We ran HSE06@PBE on CsPbI2Br (P4/mmm) (at 2 GPa) and found that its calculated E$_{g}$ (direct) is 1.199 eV.
We ran HSE06@PBE on Na$_{3}$BaLuSe$_{4}$ (P$\bar{4}$3m) (+1.5% uniaxial deformation along [001], cell otherwise fixed) and found that its calculated E$_{g}$ (direct) is 3.374 eV.